Calculated properties

Within MACE-MPA-0 (machine-learned potential), Mg replacing Ca in ZnRuCa (space group C2/m) (substitution level 1/12) is found to have a substitution energy E_sub of 0.19 eV.
Within DFT-LDA, Br replacing S (site 1 of 3) in Ga₂In₂S₃Te (space group P3m1) (substitution level 1/12) (remark: doubtful: it includes the strain energy of another functional's geometry) is found to have a substitution energy E_sub of 0.52 eV.